cuprite (dicopper oxide), H$_\text{i}$-Cl$_\text{O}$ pair, charge -2, atom: Cl with 5 Cu at 2.24 to 2.67 Å and 1 O at 2.82 Å, part of the defect
functional: r2SCAN ΔSCF
remark: such values missed their lab check, which had only other elements
Cl 2p binding energy minus that of chlorine substituting for oxygen in charge state +1: -4.51 eV
initial-state contribution to the Cl 2p core-level shift relative to substitutional Cl on the O site in charge state +1: -4.49 eV
final-state contribution to the Cl 2p core-level shift relative to Cl on the O site in charge state +1: -0.02 eV

a-InGaZnO$_4$ (low density, 5.24 g/cc), O atom (bonded to 4 In; 3.48 Å from the defect) at interstitial H (charge -1; as a hydroxyl; nearest metals Zn at 2.6 Å, In at 2.7 Å, Ga at 3.4 Å, Ga at 3.5 Å and Zn at 3.6 Å)
functional: HSE06 on r2SCAN geometries
remark: such values missed their lab check; a learned potential made the glass; metals trap two of the electrons, and in HSE06 such forms are almost never as stable as charge +1; includes a lasting rearrangement of the glass
nuclear quadrupole coupling constant C_Q of ¹⁷O: 2.44 MHz

zircon-type ZrSiO$_4$, W$_\text{Si}$
functional: DD-RSH-CAM
ZPL position for hole capture by a center of charge +1: 4.29 eV
E$_{rel}$ (h⁺ capture at q = +1): 1.41 eV
average phonon energy for hole capture in charge state +1: 83 meV
lower bound on the electron–phonon coupling strength (Huang–Rhys S) for hole capture at defect charge +1: 17.0
ΔE$_b$ (classical, nonradiative hole capture, q = +1): 1.47 eV
vertical emission energy for radiative hole capture by the +1 state: 2.88 eV

solid LiF (space group Fm-3m), etch reaction LiF(s) + H2O(g) → Li(OH)(g) + HF(g)
functional: rev-vdW-DF2//r2SCAN+rVV10
remark: only r2SCAN+rVV10 has a lab check's verdict
energy of the overall reaction per atom removed: 3.48 eV

clean (-111)-oriented monoclinic HfO$_2$ surface, O atom (in C2F3O2; bonded to C, and to Hf of the surface; one of 2 alike) of reacted CF3COOH (split into C2F3O2 (on Hf) and H (on O)), coverage 0.76 per nm²
functional: HSE06 ΔSCF on r2SCAN+rVV10 geometries
remark: not checked against measurements; other products may be lower
ΔBE(O 1s) vs. O bonded to C in CF$_3$COOH(g): -1.79 eV

exchange reaction SnCl$_2$(g) + SiH$_2$I$_2$(g) → SnClI(g) + SiH$_2$ClI(g)
functional: CCSD(T)//ωB97X-D3(BJ)
remark: not checked against measurements
heat of reaction ΔH at 298 K: -26.9 kJ/mol

inward diffusion of F at the stepped Mo(321) surface, the most weakly bound atom of an adsorbed layer of 10.8 F atoms/nm² (6 per cell), with the others left on the surface, from its most stable site up to 2.15 Å deep to that 2.15 to 4.3 Å deep
functional: BEEF-vdW + harmonic transition-state theory on rescaled rev-vdW-DF2 geometries and vibrations
remark: not checked against measurements
decimal logarithm of the rate constant k in reciprocal seconds at 200 °C: 4.5
decimal logarithm of the rate constant k in reciprocal seconds at 300 °C: 6.0
decimal logarithm of the rate constant k in reciprocal seconds at 400 °C: 7.0

surface step Rh(acac)(CO)$_2$* → Rh(acac)(CO)* + CO* on O-precovered Rh(211) (7.9 O/nm²), 1.78 nm² cell, acac: acetylacetonate
functional: rev-vdW-DF2
remark: this method missed its lab check on clean surfaces' barriers
transition-state energy relative to the gas-phase reactant: -0.69 eV

CH3OH adsorbed on Al/Cu-terminated η2-CuAl(001) (axes b < c < a)
functional: r2SCAN+rVV10//rev-vdW-DF2
remark: the same calculation in rev-vdW-DF2 missed its lab check
surface binding energy of the adsorbate, E$_b$ (negative if bound): -1.09 eV
formation energy relative to CH$_4$(g), H$_2$O(g) and H$_2$(g): 0.18 eV

m-zirconium oxide, vanadium dopant on a Zr site, in its lowest form at each charge
functional: r²SCAN
remark: the supercell may bias an open shell's anisotropy; not checked against measurements
algebraically smallest eigenvalue of P$_{ij}$, the elastic dipole tensor, in the -1 charge state with E$_F$ at the valence-band edge (positive if the crystal expands): -7.7 eV
intermediate principal value of the force dipole tensor (elastic dipole, positive for dilation of the crystal) in the -1 charge state, E$_F$ at the valence band top: -5.6 eV
highest principal component of the elastic dipole tensor, P$_{max}$ (charge state -1, Fermi level at the valence band maximum, positive for expansion of the host): -1.0 eV

low quartz (silicon dioxide), Mg$_\text{Si}$-C$_\text{Si}$ pair, in its lowest form at each charge
functional: HSE
remark: not checked against measurements
charge-state -1 relaxation volume, Fermi level pinned to the valence band edge: 15.5 Å3
relaxation volume ΔV$_{rel}$ of the -1 charge state, Fermi energy at the conduction band edge: -1.4 Å3

β-gallia (space group C2/m), Va$_\text{O}$-C$_\text{O}$ pair, on the O site with 3 Ga neighbours at a mean 1.91 Å and the O site with 4 Ga neighbours at a mean 2.01 Å, net spin 1 μB at charge +1 and 0 μB at charge 0, in a metastable form at charge +1
functional: DD-r2SCAN
remark: one charge is never the lowest (negative U); such values missed their lab check
full width at half maximum of the emission band at 0 K for electron capture at charge +1: 0.57 eV